First-principles data

compound & case & method & remark & result \\
\hline
α-quartz SiO2(0001) with a geminal silanol density of 9.7 nm⁻² & etch step (*O)2SiF2 + Cl2(g) → (*O)SiClF2 + *OCl (Cl2 breaking the Si-O back bond), 1.44 nm² cell & transition-state theory on rev-vdW-DF2//r2SCAN+rVV10 & r2SCAN+rVV10 missed its lab check on barriers; a lower path may exist & log10 of the reaction rate per free site in s⁻¹ from the gas phase at 1 Torr and 25 °C -36.8; log10 of the reaction rate per free site in s⁻¹ from the gas phase at 1 Torr and 250 °C -20.3; log10 of the reaction rate per free site in s⁻¹ from the gas phase at 1 Torr and 600 °C -11.3; log10 k (k in s⁻¹, reaction from the adsorbed state, 25 °C) -32.0; log10 k (k in s⁻¹, reaction from the adsorbed state, 250 °C) -13.5; log10 k (k in s⁻¹, reaction from the adsorbed state, 600 °C) -3.6 \\
Ge(110) with H termination away from the reaction site & reaction GeH3CH3(g) → GeH2CH3* + H* (dissociative adsorption) at two bonded surface atoms (bare Ge and bare Ge), 1.36 nm² cell & transition-state theory on rev-vdW-DF2//r2SCAN+rVV10 & r2SCAN+rVV10 missed its lab check on barriers & log10 of the reaction rate per free site in s⁻¹ from the gas at 1 Torr and 300 °C -2.7; log10 of the reaction rate per free site in s⁻¹ from the gas at 1 Torr and 400 °C -2.0; log10 of the reaction rate per free site in s⁻¹ from the gas at 1 Torr and 500 °C -1.5; log10 of the surface reaction rate constant in s⁻¹, starting from the adsorbed state, at 300 °C 5.1; log10 of the surface reaction rate constant in s⁻¹, starting from the adsorbed state, at 400 °C 6.1; log10 of the surface reaction rate constant in s⁻¹, starting from the adsorbed state, at 500 °C 6.9 \\
Cl-terminated Si0.5Ge0.5(100)-(2×1) with one Cl per dimer atom & etch step (*Ge)(*Si)(*SiCl)GeCl + HCl(g) → (*Ge)(*Si)GeCl2 + *SiHCl (HCl breaking the Ge-Si dimer bond), at the Ge that starts bonded to Cl at 2.16, Si at 2.41, Si at 2.47 and Ge at 2.44 Å, whose 2.47 Å bond breaks, 1.22 nm² cell & transition-state theory on RPBE//r2SCAN+rVV10 & r2SCAN+rVV10 missed its lab check on barriers; a lower path may exist; one random arrangement of the alloy & log10 of the reaction rate per free site in s⁻¹ from the gas phase at 1 Torr and 25 °C -35.5; log10 of the reaction rate per free site in s⁻¹ from the gas phase at 1 Torr and 250 °C -18.9; log10 of the reaction rate per free site in s⁻¹ from the gas phase at 1 Torr and 600 °C -10.0 \\
(2×1) Si(100) with H on every dimer atom, one each & etch step H2O2(g) → H2O (near the surface, with no covalent bond to it) + O (on its neighbour Si and a further Si), with the surface's Si-Si parted (the first reaction of H2O2 near the Si-Si back bond of (*Si)2(*SiH)SiH), 1.18 nm² cell & transition-state theory on RPBE//r2SCAN+rVV10 & r2SCAN+rVV10 missed its lab check on barriers; another bond may react more easily & log10 of the reaction rate per free site (s⁻¹) from the gas at 1 Torr and 25 °C -14.2; log10 of the reaction rate per free site (s⁻¹) from the gas at 1 Torr and 250 °C -7.2; log10 of the reaction rate per free site (s⁻¹) from the gas at 1 Torr and 600 °C -3.3 \\